First-principles data

| Compound | Symmetry | Case | Functional | Result |
|---|---|---|---|---|
| ZrGeO4 | C2/m | - | HSE06 | calculated electronic band gap 5.56 eV |
| tetragonal Al2 Co4 Mo1 Ta1 | P4/mmm, no. 123 | - | MGGAC | total magnetic moment per atom 0.62 μB/atom |
| monoclinic Cd3 Hg1 Se1 Te3 | Cm, no. 8 | - | HSE06 | density 6.147 g/cm³; nearest-neighbor distance averaged over all atoms 2.758 Å; a-axis length 16.91 Å; length of lattice vector b 4.572 Å; unit-cell parameter c 7.901 Å; angle between the a and c axes of the conventional cell 117.8 deg |
| monoclinic Ba1 Se4 Sr1 Tl4 | P2/m, no. 10 | cell parameters taken from BaSrTl4S4 | revM06 | calculated minimum direct energy gap 3.055 eV |